Simulation summary

Compound & Case & Theory & Remark & Result \\
\hline
gaseous RhF2 & name: rhodium difluoride & ωB97M-V without VV10//ωB97X-D3(BJ) & - & permanent electric dipole moment 0.00 D \\
Pca2₁ ZrO2 with 18.8% Sb on cation sites, compensated by vacancies on 4.69% of O sites & stress-free, one quasi-random Zr26Sb6O61 cell & r2SCAN meta-GGA & not checked against measurements; uncertain, as one strain is very soft & arithmetic mean of the Voigt and Reuss bulk moduli 149 GPa; shear modulus G (VRH) 76 GPa \\
decomposition of surface-bound CH3C(CH3)NH2 to surface-bound CH3C(CH2)NH2 and hydrogen adatom on Rh(111) & - & RPBE//rev-vdW-DF2 & - & Ea from the adsorbed reactant 0.71 eV \\
Al2O3/SiO2/Si(001) & Al atom (bonded to 6 O at 1.87 to 2.02 Å; 0.9 Å into the amorphous Al2O3 from the SiO2/Al2O3 interface nearest the channel's lower face) in a stack & PBEsol ΔSCF on HSE06 geometries & atoms' shifts narrowly missed their lab check; one small model of the interface; the frozen core made Al's shifts 12% off in test molecules & Al 2p binding energy shift relative to the average inside the amorphous Al2O3 0.22 eV; initial-state shift ΔEB of the Al 2p level relative to its mean in the interior of the amorphous Al2O3 0.30 eV; final-state contribution to the Al 2p core-level shift relative to the mean line inside the amorphous Al2O3 -0.08 eV \\